Calculated properties

the gas-phase dissociative ionization e⁻ + Zn(allyl)Cl → ZnCl + allyl⁺ + 2 e⁻ / ωB97M-V//ωB97X-D3(BJ) (remark: not checked against measurements) / thermochemical threshold energy at 0 K 10.50 eV
dimerized (100) surface of Si0.5Ge0.5 with (2×1) periodicity and one hydrogen atom adsorbed on each dimer atom, N atom (in C9H24HfN3; bonded to 2 C and Hf; one of 3 alike) of the adsorbed product of the step Si-H* + Hf(NEtMe)4 → Si-Hf(NEtMe)3* + HNEtMe, 0.82 nm⁻² coverage / HSE06 ΔSCF on r2SCAN+rVV10 geometries (remark: its lab check passed, but had no case like this; one random arrangement of the alloy; the product may have lower forms) / core-level N 1s binding energy (from the vacuum level of the adsorbate-free surface, calibrated to one measured line) 402.71 eV
cleavage of NH2* into NH* and H* on Mo(110) with 12.5 NH per nm² preadsorbed, cell cross-section 1.12 nm^2 / harmonic transition-state theory on RPBE//rev-vdW-DF2 (remark: the layer rearranges into a higher form than its reference, and a lower one may exist; the barrier may be too high, as the path starts above the reactants' lowest state) / log10 of the backward rate constant in s⁻¹ (300 °C, per site at unit coverages) 1.7
amorphous SiO2 with 4.1 OH per nm², H2O adsorbed on a full inhibitor layer of (dimethylamino)trimethylsilane (bound by SiMe3(NMe2) + H* → SiC3H9* + C2H7N; 2.8 per nm²), 1.45 nm² cell, gas at 10 Pa / transition-state theory on optB88-vdW//r2SCAN+rVV10 (remark: r2SCAN+rVV10 missed its lab check on layers' densities and losses; one patch of a glass that a learned potential made; the slab has a lower form) / log10 of the equilibrium fractional coverage by the intact molecule, ignoring reactions (250 °C) -6.2